HSE run on ScAgTe2 (R3m) finished: calculated bandgap = 0.89 eV
DD-PBE0 run on GaAl2P3 (P3m1) finished: calculated bandgap = 2.16 eV